Compound & System & Method & Remark & Result \\
\hline
bare noncrystalline HfO2 & reaction O-[C3H9Si]* + Hf(NMe2)4 → O-Hf(NMe2)3* + [C3H9Si]NMe2 (Hf(NMe2)4 = tetrakis(dimethylamido)hafnium) at a full inhibitor layer of (dimethylamino)trimethylsilane (bound by SiMe3(NMe2) → SiC3H9* + C2H6N*; 0.8 per nm²), 1.19 nm² periodic slab, gas held at 10 Pa & transition-state theory on optB88-vdW//r2SCAN+rVV10 & not checked against measurements; one patch of a glass that a learned potential made; with estimated vibrations & k_B T² d ln k/dT for the reaction from the adsorbed state at 250 °C 1.30 eV; log10 of the rate constant from the adsorbed state in s⁻¹ at 250 °C 0.6; log10 k_r (reverse reaction, k_r in s⁻¹) at 250 °C -1.1; log10 of the reaction probability per surface collision at 250 °C -7.4 \\
bare Cu(111) & reaction Si2Cl6 → Si(SiCl3)Cl2* + Cl* at a full inhibitor layer of aniline (bound by aniline → C6H6N* + ½ H2; 5.4 per nm²), less one molecule per cell,, 1.48 nm² cell, gas at 10 Pa & transition-state theory on r2SCAN+rVV10 & not checked against measurements; with estimated vibrations & k_B T² d ln k/dT for the reaction from the adsorbed state at 400 °C 1.88 eV; log10 of the prefactor of the reaction from the adsorbed state in s⁻¹ at 400 °C 13.0; log10 of the rate constant from the adsorbed state in s⁻¹ at 400 °C -1.0; log10 k_r (reverse reaction, k_r in s⁻¹) at 400 °C -2.2; log10 of the forward rate per site in s⁻¹ at 400 °C, ignoring the reverse reaction -11.6 \\
O-MoH(C5H5)2*-modified a-TiO2 (4.1 OH per square nanometre), the chemisorbed product of O-H* + MoCp2H2 → O-MoH(C5H5)2* + H2 & reaction MoH(C5H5)2* + H2 → MoH2(C5H5)2* + H* (with that H on an atom that held the fragment, and then MoC10H12 leaves to the gas), 1.46 nm² periodic slab, gas held at 10 Pa & transition-state theory on rev-vdW-DF2//r2SCAN+rVV10 & not checked against measurements; an approximate top, which may be no true saddle; one patch of a glass that a learned potential made; with estimated vibrations & k_B T² d ln k/dT for the reaction from the adsorbed state at 250 °C 0.75 eV; log10 of the rate constant from the adsorbed state in s⁻¹ at 250 °C 4.1; log10 k_r (reverse reaction, k_r in s⁻¹) at 250 °C 1.9; log10 of the reaction probability per surface collision at 250 °C -8.2 \\
disordered RuO2 layer on Ru(0001), with 3.8 OH per nm² (a model of ruthenium's native oxide) & reaction C6H6N* + H2 → aniline + H* at a full inhibitor layer of aniline (bound by aniline + OH* → C6H6N* + H2O; 3.8 per nm²), 1.57 nm² periodic slab, gas held at 10 Pa & transition-state theory on rev-vdW-DF2//r2SCAN+rVV10 & r2SCAN+rVV10 missed its lab check on layers' densities and losses; its electronic state is in doubt; one patch of a glass that a learned potential made & k_B T² d ln k/dT for the reaction from the adsorbed state at 250 °C 0.53 eV; log10 of the rate constant from the adsorbed state in s⁻¹ at 250 °C 5.4; log10 k_r (reverse reaction, k_r in s⁻¹) at 250 °C -0.6; Arrhenius desorption energy E_des of the gaseous product, T = 250 °C 1.66 eV; base-10 logarithm of the product desorption rate constant in s⁻¹ at 250 °C 2.2; log10 of the reaction probability per surface collision at 250 °C -8.4 \\
clean Ru(0001) & reaction C7H5O* + H2 → benzaldehyde + H* at a full inhibitor layer of benzaldehyde (bound by benzaldehyde → C7H5O* + ½ H2; 2.5 per nm²), 1.57 nm² periodic slab, gas held at 10 Pa & transition-state theory on r2SCAN+rVV10 & this method missed its lab check on layers' densities and losses; includes a rearrangement of the surface & k_B T² d ln k/dT for the reaction from the adsorbed state at 250 °C 0.03 eV; log10 of the prefactor of the reaction from the adsorbed state in s⁻¹ at 250 °C 12.7; log10 of the rate constant from the adsorbed state in s⁻¹ at 250 °C 12.4 \\
amorphous WO3, OH coverage 4.1 nm⁻² (native WOx model) & reaction MoCl5 → MoCl4* + Cl* at a full inhibitor layer of acetic acid (bound by AcOH + OH* → C2H3O2* + H2O; 3.4 per nm²), less one molecule per cell,, 1.46 nm² periodic slab, gas held at 10 Pa & transition-state theory on optB88-vdW//r2SCAN+rVV10 & not checked against measurements; a higher saddle may lie on the way; an unconfirmed saddle; one patch of a glass that a learned potential made; with estimated vibrations & k_B T² d ln k/dT for the reaction from the adsorbed state at 400 °C 0.55 eV; log10 of the rate constant from the adsorbed state in s⁻¹ at 400 °C 8.4; log10 k_r (reverse reaction, k_r in s⁻¹) at 400 °C 6.8; log10 of the forward rate per site in s⁻¹ at 400 °C, ignoring the reverse reaction 3.0 \\
clean W(110) & reaction MoCl5 → MoCl4* + Cl* at a full inhibitor layer of 1,2-ethanedithiol (bound by ethanedithiol → C2H5S2* + ½ H2; 3.4 per nm²), less one molecule per cell,, 1.48 nm² periodic slab, gas held at 10 Pa & transition-state theory on r2SCAN+rVV10 & not checked against measurements; an unconfirmed saddle; other bonds change too; the inhibitors move aside, over an unknown barrier; with estimated vibrations & k_B T² d ln k/dT for the reaction from the adsorbed state at 400 °C 0.23 eV; log10 of the prefactor of the reaction from the adsorbed state in s⁻¹ at 400 °C 13.2; log10 of the rate constant from the adsorbed state in s⁻¹ at 400 °C 11.5; log10 k_r (reverse reaction, k_r in s⁻¹) at 400 °C 9.1; log10 of the forward rate per site in s⁻¹ at 400 °C, ignoring the reverse reaction 4.1 \\
bare (100) face of TiN & reaction Mo(cht)(CO)3 → Mo(cht)(CO)2* + CO* (and then CO leaves to the gas; Mo(cht)(CO)3 = tricarbonyl(cycloheptatriene)molybdenum) at a full inhibitor layer of bis(dimethylamino)dimethylsilane (bound by SiMe2(NMe2)2 → SiC4H12N* + C2H6N*; 1.1 per nm²), less one molecule per cell,, 1.78 nm² periodic slab, gas held at 10 Pa & transition-state theory on optB88-vdW//r2SCAN+rVV10 & not checked against measurements; a spectator ligand has slipped on or left its metal; with estimated vibrations & k_B T² d ln k/dT for the reaction from the adsorbed state at 250 °C 0.51 eV; log10 of the rate constant from the adsorbed state in s⁻¹ at 250 °C 8.2; log10 k_r (reverse reaction, k_r in s⁻¹) at 250 °C 6.1; log10 of the reaction probability per surface collision at 250 °C 0.0 \\
amorphous SiO2 with 4.1 OH per nm² & reaction O-H* + MoO2Cl2 → O-MoO2Cl* + HCl at a full inhibitor layer of (dimethylamino)dimethyl(octyl)silane (bound by SiMe2(nOct)(NMe2) + H* → SiC10H23* + C2H7N; 2.8 per nm²), less one molecule per cell,, 1.45 nm² cell, gas at 10 Pa & transition-state theory on optB88-vdW//r2SCAN+rVV10 & not checked against measurements; one patch of a glass that a learned potential made; the reference layer relaxed to a lower form; the slab has a lower form; with estimated vibrations & k_B T² d ln k/dT for the reaction from the adsorbed state at 400 °C 0.98 eV; log10 of the rate constant from the adsorbed state in s⁻¹ at 400 °C 5.9; log10 k_r (reverse reaction, k_r in s⁻¹) at 400 °C 11.9; log10 of the reaction probability per surface collision at 400 °C -6.9 \\
clean Co(0001) & reaction [C4H9O3P]H* + MoCl5 → [C4H9O3P]MoCl4* + HCl at a full inhibitor layer of butylphosphonic acid (bound by BuPO3H2 → PC4H10O3* + ½ H2; 5.4 per nm²), less one molecule per cell,, 1.47 nm² periodic slab, gas held at 10 Pa & transition-state theory on rev-vdW-DF2//r2SCAN+rVV10 & not checked against measurements; an upper limit; each molecule is taken to wait as the bound ion; from a constrained structure, not a true saddle; the adsorbed precursor is ionized, so this holds only at about one per cell; the top may be a constrained point on the way into the layer; with estimated vibrations & k_B T² d ln k/dT for the reaction from the adsorbed state at 400 °C 1.63 eV; log10 of the rate constant from the adsorbed state in s⁻¹ at 400 °C 0.3 \\
a-InGaZnO4 with a surface OH coverage of 6.9 per nm² & reaction Ru(PhEt)(Et-chd) → Ru(PhEt)* + Et-chd (Ru(PhEt)(Et-chd) = (1-ethyl-1,4-cyclohexadiene)(ethylbenzene)ruthenium), 1.16 nm² periodic slab, gas held at 10 Pa & transition-state theory on HSE06-D3(BJ)//r2SCAN+rVV10 & r2SCAN+rVV10 missed its lab check on sticking probabilities; a lower path may exist; crowded by its periodic images; one patch of a glass that a learned potential made; the saddle may be that of another motion; the slab has a lower form; with estimated vibrations & k_B T² d ln k/dT for the reaction from the adsorbed state at 250 °C 1.67 eV; log10 of the rate constant from the adsorbed state in s⁻¹ at 250 °C -2.6 \\
a-Al2O3 with a surface OH coverage of 7.2 per nm² & reaction C4H11O3Si* + H2 → Si(nBu)(OH)3 + H* at a full inhibitor layer of butyltrihydroxysilane (bound by Si(nBu)(OH)3 + OH* → SiC4H11O3* + H2O; 3.6 per nm²), 1.11 nm² periodic slab, gas held at 10 Pa & transition-state theory on optB88-vdW//r2SCAN+rVV10 & r2SCAN+rVV10 missed its lab check on layers' densities and losses; one patch of a glass that a learned potential made; the slab has a lower form & k_B T² d ln k/dT for the reaction from the adsorbed state at 250 °C 2.25 eV; log10 of the rate constant from the adsorbed state in s⁻¹ at 250 °C -12.8; log10 k_r (reverse reaction, k_r in s⁻¹) at 250 °C 7.6; Arrhenius desorption energy E_des of the gaseous product, T = 250 °C 1.39 eV; base-10 logarithm of the product desorption rate constant in s⁻¹ at 250 °C 7.1; log10 of the reaction probability per surface collision at 250 °C -26.0 \\
clean Ir(111) & reaction Ru(EtCp)2 → Ru(EtCp)* + EtCp* (Ru(EtCp)2 = bis(ethylcyclopentadienyl)ruthenium) at a full inhibitor layer of aniline (bound by aniline → aniline*; 1.3 per nm²), 1.59 nm² periodic slab, gas held at 10 Pa & transition-state theory on rev-vdW-DF2//r2SCAN+rVV10 & not checked against measurements; from a constrained structure, not a true saddle; the top may be a constrained point on the way into the layer; with estimated vibrations & k_B T² d ln k/dT for the reaction from the adsorbed state at 250 °C 0.71 eV; log10 of the rate constant from the adsorbed state in s⁻¹ at 250 °C 5.9; log10 k_r (reverse reaction, k_r in s⁻¹) at 250 °C 0.1; log10 of the forward rate per site in s⁻¹ at 250 °C, ignoring the reverse reaction 1.5 \\
amorphous MoO3 with 4.1 OH per nm² (a model of molybdenum's native oxide), carrying the product of O-H* + Mo(NMe2)4 → O-Mo(NMe2)3* + HNMe2 & reaction Mo(NMe2)3* + H2 → MoH(NMe2)2* + HNMe2, 1.46 nm² periodic slab, gas held at 10 Pa & transition-state theory on rev-vdW-DF2//r2SCAN+rVV10 & not checked against measurements; a spin crossing wasn't calculated; includes a rearrangement of the surface; its electronic state is in doubt; one patch of a glass that a learned potential made; the precursor's own reaction is doubtful & k_B T² d ln k/dT for the reaction from the adsorbed state at 250 °C 0.95 eV; log10 of the rate constant from the adsorbed state in s⁻¹ at 250 °C 3.2 \\
Ge(100)-(2×1), with one H on each dimer atom & reaction Ge-H* + MoCl5 → Ge-MoCl4* + HCl, 1.28 nm² cell, gas at 10 Pa & transition-state theory on optB88-vdW//r2SCAN+rVV10 & r2SCAN+rVV10 missed its lab check on sticking probabilities; an electron probably moves on adsorption & k_B T² d ln k/dT for the reaction from the adsorbed state at 250 °C 0.52 eV; log10 of the rate constant from the adsorbed state in s⁻¹ at 250 °C 8.3 \\
amorphous Si3N4 surface with 4.3 NH2 nm⁻² and 4.3 NH nm⁻² & reaction [C8H17O3P]H* + Hf(NMe2)4 → [C8H17O3P]Hf(NMe2)3* + HNMe2 (Hf(NMe2)4 = tetrakis(dimethylamido)hafnium) at a full inhibitor layer of octylphosphonic acid (bound by OctPO3H2 + NH2* → PC8H18O3* + NH3; 4.3 per nm²), 1.16 nm² periodic slab, gas held at 10 Pa & transition-state theory on r2SCAN+rVV10 & not checked against measurements; from a constrained structure, not a true saddle; its edge-sharing tetrahedra may be unusually reactive; one patch of a glass that a learned potential made; the slab has a lower form; with estimated vibrations & k_B T² d ln k/dT for the reaction from the adsorbed state at 250 °C 3.84 eV; log10 of the prefactor of the reaction from the adsorbed state in s⁻¹ at 250 °C 8.6; log10 of the rate constant from the adsorbed state in s⁻¹ at 250 °C -28.4; log10 of the reaction probability per surface collision at 250 °C -42.6 \\
clean Pt(111) & reaction C2H3O2* + H2 → AcOH + H* at a full inhibitor layer of acetic acid (bound by AcOH → C2H3O2* + ½ H2; 7.2 per nm²), 1.67 nm² periodic slab, gas held at 10 Pa & transition-state theory on rev-vdW-DF2//r2SCAN+rVV10 & r2SCAN+rVV10 missed its lab check on layers' densities and losses; a bond of the adsorbed molecule is much longer than in the gas & k_B T² d ln k/dT for the reaction from the adsorbed state at 250 °C 0.13 eV; log10 of the rate constant from the adsorbed state in s⁻¹ at 250 °C 12.1 \\
dimerized Si(100)-(2×1) slab bearing one NH2 per dimer along one side of the row and one H per dimer along the other & reaction MoO2Cl2 → MoOCl2* + O*, 1.18 nm² periodic slab, gas held at 10 Pa & transition-state theory on rev-vdW-DF2//r2SCAN+rVV10 & this method missed its lab check on sticking probabilities; an approximate top, which may be no true saddle; its electronic state is in doubt; with estimated vibrations & k_B T² d ln k/dT for the reaction from the adsorbed state at 250 °C 0.70 eV; log10 of the rate constant from the adsorbed state in s⁻¹ at 250 °C 6.1; log10 k_r (reverse reaction, k_r in s⁻¹) at 250 °C -3.3; log10 of the reaction probability per surface collision at 250 °C -3.6 \\
hydroxylated monoclinic ZrO2(-111), with 4.5 bridging OH per nm², carrying the product of O-H* + MoCp2H2 → O-MoH2(C5H5)* + CpH & reaction MoH2(C5H5)* + H2 → MoH3(C5H5)* + H* (with that H on an atom that held the fragment), 1.33 nm² periodic slab, gas held at 10 Pa & transition-state theory on HSE06-D3(BJ)//r2SCAN+rVV10 & not checked against measurements; a higher saddle may lie on the way; an unconfirmed saddle; from a constrained structure, not a true saddle & k_B T² d ln k/dT for the reaction from the adsorbed state at 250 °C 0.51 eV; log10 of the rate constant from the adsorbed state in s⁻¹ at 250 °C 6.2; log10 k_r (reverse reaction, k_r in s⁻¹) at 250 °C 2.0; log10 of the forward rate per site in s⁻¹ at 250 °C, ignoring the reverse reaction -1.5 \\
OH-terminated wz-CoO(0001), 5.7 bridge-bonded OH per nm², a model for cobalt's native oxide & reaction Ru(tmm)(CO)3 → C7H5O3Ru* + H* (by C-H scission, and then H2O leaves to the gas; Ru(tmm)(CO)3 = tricarbonyl(trimethylenemethane)ruthenium) at a full inhibitor layer of 3-hexyne (bound by hexyne + H* → C6H11*; 2.8 per nm²), 1.40 nm² periodic slab, gas held at 10 Pa & transition-state theory on rev-vdW-DF2//r2SCAN+rVV10 & not checked against measurements; an unconfirmed saddle; this method nearly closes the oxide's gap; with estimated vibrations & k_B T² d ln k/dT for the reaction from the adsorbed state at 250 °C 2.53 eV; log10 of the rate constant from the adsorbed state in s⁻¹ at 250 °C -11.4; log10 k_r (reverse reaction, k_r in s⁻¹) at 250 °C 11.8; log10 of the reaction probability per surface collision at 250 °C -31.1 \\
CoSi2(111) (bare, Si-Co-Si termination) & reaction MoO2Cl2 → MoO2Cl* + Cl* at a full inhibitor layer of aniline (bound by aniline → C6H6N* + H*; 3.6 per nm²), 1.10 nm² periodic slab, gas held at 10 Pa & transition-state theory on optB88-vdW//r2SCAN+rVV10 & not checked against measurements; from a constrained structure, not a true saddle; the inhibitors move aside, over an unknown barrier; the top may be a constrained point on the way into the layer; with estimated vibrations & k_B T² d ln k/dT for the reaction from the adsorbed state at 400 °C 0.85 eV; log10 of the rate constant from the adsorbed state in s⁻¹ at 400 °C 5.8; log10 k_r (reverse reaction, k_r in s⁻¹) at 400 °C 1.8; log10 of the reaction probability per surface collision at 400 °C -8.0 \\
bare TiSi2(001) in the C54 phase & reaction MoCl5 → MoCl4* + Cl* at a full inhibitor layer of bis(dimethylamino)dimethylsilane (bound by SiMe2(NMe2)2 → SiC4H12N* + C2H6N*; 1.3 per nm²), 1.57 nm² periodic slab, gas held at 10 Pa & transition-state theory on optB88-vdW//r2SCAN+rVV10 & not checked against measurements; from a constrained structure, not a true saddle; the inhibitors move aside, over an unknown barrier; the slab has a lower form; with estimated vibrations & k_B T² d ln k/dT for the reaction from the adsorbed state at 400 °C 0.25 eV; log10 of the rate constant from the adsorbed state in s⁻¹ at 400 °C 11.3; log10 of the forward rate per site in s⁻¹ at 400 °C, ignoring the reverse reaction 4.1 \\